Simulation summary

We ran r²SCAN+U on BaV2SbO8 (space group P-3) and found that its site moments (V) is 0.21 μB and its site moments (Sb) is 0.07 μB.
We ran r²SCAN on RaEuZr2O6 (space group P4/mmm) and found that its site moments (Eu) is 6.86 μB.